Calculated properties

| Compound | Space group | System | Theory | Remark | ⁴³Ca principal hyperfine constant A_1 (smallest in magnitude) [MHz] | Intermediate-magnitude principal value of the ⁴³Ca hyperfine tensor [MHz] | Ca-43 hyperfine principal value with the largest modulus [MHz] |
|---|---|---|---|---|---|---|---|
| hexagonal GaN | - | calcium–calcium defect pair (Ca_{Ga}–Ca_{Ga}), charge -1, spin 1/2, about Cs symmetry, nucleus: Ca with 5 N at 2.20 to 2.93 Å, part of the defect, 2.29 Å from the atom with the most spin | HSE06 | the isotropic part lacks core polarization | 1.42 | 1.70 | -4.45 |
| beta-Ga2O3 | C2/m | zirconium–calcium defect pair (Zr_{Ga}–Ca_{Ga}), charge +1, spin 1/2, on the Ga site with 6 O at a mean 2.00 Å and the Ga site with 6 O at a mean 2.00 Å, about C1 symmetry, nucleus: Ca with 6 O at 2.15 to 2.31 Å, part of the defect, 2.29 Å from the atom with the most spin | HSE06 | the isotropic part lacks core polarization | 1.51 | 2.74 | 2.79 |
| α-Al2O3 | - | calcium–carbon defect pair (Ca_{Al}–C_{O}), charge 0, spin 1/2, about C1 symmetry, nucleus: Ca with 5 O at 2.10 to 2.48 Å and 1 C at 2.31 Å, part of the defect, 2.31 Å from the atom with the most spin | HSE06 | this charge is never the stable one; the isotropic part lacks core polarization | 1.01 | 3.47 | 3.77 |